DFT results

rhombohedral C1 Mg1 Ta2 (R3m) | r²SCAN | mean atomic volume: 15.7 Å³ per atom
Zr4AlGe (I422) | SCAN+rVV10 | density of states within about 0.2 eV of the Fermi energy: 0.696 states/eV per atom
tetragonal Au1 Ge1 La1 Zn2 (I4mm) | r²SCAN | formation energy from the elements: -0.65 eV/atom
orthorhombic Mo2 Nb1 Ta4 (Cmmm) | HSE | calculated bandgap energy: 0.00 eV
tetragonal Pd3 W1 (I4/mmm), under an applied pressure of 10 GPa | r²SCAN+D3(BJ)-ATM | density of states within about 0.2 eV of the Fermi energy: 0.586 states/eV per atom | average Fermi velocity: 4.347 10⁵ m/s
Sr2ZnAl (R3m) | PET-OMat-S (machine-learned potential) | mean atomic volume: 35.9 Å³ per atom
LaInSe2 (P21) | GGA-PBEsol (remark: doubtful: it relaxed to a cell whose proportions differ from the given one's by over 8%) | bulk elastic modulus: 50 GPa
orthorhombic Ge1 In1 Lu2 (Amm2) | r²SCAN+SOC | mean atomic volume: 23.5 Å³ per atom